First-principles data

* tetragonal YSc₂MgO (P4/mmm): r²SCAN states at the Fermi level 0.55 per eV per atom
* orthorhombic V₉GaGe₂ (Pmmm): r²SCAN states at the Fermi level 1.24 per eV per atom
* tetragonal SrAu₄Al₂ (I4/mmm): r²SCAN states at the Fermi level 0.31 per eV per atom
* tetragonal Ca₂Ni₄SbAs₃ (P4̄m2): r²SCAN states at the Fermi level 0.57 per eV per atom